Computed values

1. gaseous ZnEt(NiPr2), name: (diisopropylamido)(ethyl)zinc: r2SCAN-D4//ωB97X-D3(BJ) (remark: not checked against measurements; the ion is at best metastable) adiabatic electron affinity -0.31 eV, anion vertical detachment energy 0.48 eV